First-principles data

Nb₂Ta₆Sc (Immm); r2SCAN; atomic volume 18.5 Å³/atom
Sc6IrAg5 (Immm), Pt substituting for Ag (site 1 of 3), 1 in 10; vdW-DF-C09; mean density of states in a window of roughly ±0.4 eV centred on E_F 0.792 states/eV per atom
GaCr₂C MAX phase (P6₃/mmc), Zr at the Ga position (Zr_Ga), site fraction 1/8; r2SCAN; mean density of states in a window of roughly ±0.4 eV centred on E_F 0.768 states/eV per atom
CoCl₃ (P-31m), 2D slab, thickness 1 layer; HSE06+BSE; ground-state direct-exciton binding energy 1.886 eV; lowest dipole-allowed exciton energy 2.451 eV
Sn₆Cu₅Au (P-31m), (11-20) facet, 3.6 Å slab; r2SCAN; average nearest-neighbour interatomic distance 2.566 Å; separation of the film's two opposite outermost atomic planes 1.836 Å; shortest interatomic contact 2.561 Å
φ-In₂Ag, Zr at the In position (Zr_In), site fraction 1/16; r2SCAN; mean density of states in a window of roughly ±0.4 eV centred on E_F 0.416 states/eV per atom
AgNi₂Sc (P4/mmm); HSE06; mean density of states in a window of roughly ±0.4 eV centred on E_F 0.321 states/eV per atom; G_VRH 56.86 GPa; Young's modulus (Voigt–Reuss–Hill average) 149.3 GPa; C11 198.7 GPa; C12 86.60 GPa; C13 109.2 GPa
Mg₃S₂Se (Immm), (010) facet, 7.9 Å slab; r2SCAN+D4; electron affinity (EA) 2.64 eV
ZnMgSi₂P₄ (I-4); PET-OMat-S (machine-learned potential); formation energy -0.37 eV atom⁻¹
WMo2AlN4 (P3m1), (11-20) surface, 7.4 Å film; r2SCAN; vacuum work function 3.84 eV
AlNi₅Pt₆ (C2/m), (100) facet, 6.5 Å slab; r2SCAN (remark: doubtful); vacuum work function 4.98 eV
Ti2Nb3N5 (C2/m), (001) surface, 19.4 Å film; PBEsol; vacuum work function 3.28 eV
Zr₃Ni₂Ge₄ (C2/m), (010) facet, 8.0 Å slab; HSEsol; vacuum work function 4.35 eV
MoSSe (Pmmn), 2D slab, thickness 1 layer; LDA; electron affinity (EA) 4.33 eV
Ga₂BaGe₂ (Cmcm), (010) facet, 10.7 Å slab; PBEsol; vacuum work function 3.55 eV
HfCl₂Br₂ (P2/c); r2SCAN+D3(BJ); unit-cell parameter a 6.341 Å; unit-cell edge length b 7.948 Å; length of lattice vector c 6.194 Å
SnZrS₃Se (Imm2); HSE06; calculated largest spacing between adjacent energy levels near the Fermi level 0.717 eV; calculated energy gap between occupied and unoccupied states 0.717 eV
Cd₅Se₄Te (I-4), neutral vacant Cd site (Va_Cd) (next to 4 Se), 30-atom cell, chemical potentials of the pure elements; SevenNet-0+D3(BJ) (machine-learned potential); defect formation energy 2.22 eV
WV2O6 (P42/mnm), (001) surface, 8.6 Å film; r2SCAN; vacuum work function 3.88 eV
InMoO₄ (P2₁/c), (001) facet, 7.3 Å slab; PET-OMat-S (machine-learned potential); surface energy per unit area 0.67 J/m2
AgPd₁₂Mg₃ (P4/mmm), neutral vacant Pd site (Va_Pd) (site 2 of 5), 32-atom cell, chemical potentials of the pure elements; SevenNet-l3i5 (machine-learned potential); defect formation energy 1.22 eV
zircon-type VLuO₄, W at the Lu position (W_Lu), site fraction 1/6; r2SCAN+D3(BJ)-ATM; total magnetization of the cell 3 Bohr magnetons; largest atomic spin magnetic moment 0.896 Bohr magnetons
RbBr₄ (P1), Na at the Rb position (Na_Rb) (9-fold site), site fraction 1/6; r2SCAN+D4 (remark: doubtful: it includes the strain energy of another functional's geometry); energy of substitution 0.92 eV
GaNi₅Ir₂ (Fmmm); vdW-DF2; mean density of states in a window of roughly ±0.2 eV centred on E_F 1.330 states/eV per atom